Simulation summary

[PET-OMat-S (machine-learned potential)] PtAg4 (R-3m, No. 166): C44 = 22.75 GPa, highest phonon frequency at q = 0 for the cell used in the calculation = 162.4 cm-1, Poisson's ratio ν_H in the Hill approximation = 0.363, polycrystalline P-wave velocity = 3.595 km/s, S-wave velocity of the polycrystalline material = 1.668 km/s, Debye temperature from elastic wave velocities = 217.0 K
[PET-OMat-S (machine-learned potential)] NbMoCSi (P3m1, No. 156): C44 = 150.6 GPa, highest phonon frequency at q = 0 for the cell used in the calculation = 577.3 cm-1, Poisson's ratio ν_H in the Hill approximation = 0.309, polycrystalline P-wave velocity = 6.938 km/s, S-wave velocity of the polycrystalline material = 3.644 km/s, Debye temperature from elastic wave velocities = 512.6 K
[Stillinger-Weber (force field)] Zn2SeTe (P3m1, No. 156): C44 = 28.31 GPa, highest phonon frequency at q = 0 for the cell used in the calculation = 314.3 cm-1, Poisson's ratio ν_H in the Hill approximation = 0.316, polycrystalline P-wave velocity = 4.722 km/s, S-wave velocity of the polycrystalline material = 2.448 km/s, Debye temperature from elastic wave velocities = 276.6 K
[MACE-MPA-0 (machine-learned potential)] HfTiPdZn (P4/mmm, No. 123), SL with (m, n) = (2, 2): C44 = 58.47 GPa
[PET-OMAD-S (machine-learned potential)] BaAuBi (P63/mmc, No. 194): C44 = 19.96 GPa, Poisson's ratio ν_H in the Hill approximation = 0.268, polycrystalline P-wave velocity = 2.750 km/s, S-wave velocity of the polycrystalline material = 1.548 km/s, Debye temperature from elastic wave velocities = 161.8 K
[GGA-PBEsol] KSnSb (P63mc, No. 186): C44 = 13.71 GPa, Poisson's ratio ν_H in the Hill approximation = 0.254, polycrystalline P-wave velocity = 3.077 km/s, S-wave velocity of the polycrystalline material = 1.766 km/s, Debye temperature from elastic wave velocities = 177.2 K
[PET-OMAD-S (machine-learned potential)] Zn4S2TeSe (I-42m, No. 121): C44 = 38.22 GPa, highest phonon frequency at q = 0 for the cell used in the calculation = 293.8 cm-1, Poisson's ratio ν_H in the Hill approximation = 0.302, polycrystalline P-wave velocity = 4.522 km/s, S-wave velocity of the polycrystalline material = 2.409 km/s, Debye temperature from elastic wave velocities = 285.9 K
[Stillinger-Weber (force field)] Hg2SeS (P3m1): C44 = 19.19 GPa, highest phonon frequency at q = 0 for the cell used in the calculation = 338.7 cm-1
[MACE-MPA-0 (machine-learned potential)] LiBiSn2O6 (R3, No. 146): C44 = 52.00 GPa, highest phonon frequency at q = 0 for the cell used in the calculation = 648.8 cm-1, Poisson's ratio ν_H in the Hill approximation = 0.283, polycrystalline P-wave velocity = 5.005 km/s, S-wave velocity of the polycrystalline material = 2.754 km/s, Debye temperature from elastic wave velocities = 389.0 K
[MACE-MPA-0 (machine-learned potential)] MgCdSi2P4 (I-4, No. 82): C44 = 41.57 GPa, highest phonon frequency at q = 0 for the cell used in the calculation = 414.9 cm-1, Poisson's ratio ν_H in the Hill approximation = 0.331, polycrystalline P-wave velocity = 6.322 km/s, S-wave velocity of the polycrystalline material = 3.179 km/s, Debye temperature from elastic wave velocities = 381.4 K
[MACE-MPA-0 (machine-learned potential)] HgAlGaS4 (I-4, No. 82), SL with (m, n) = (1, 1): C44 = 31.67 GPa, highest phonon frequency at q = 0 for the cell used in the calculation = 416.0 cm-1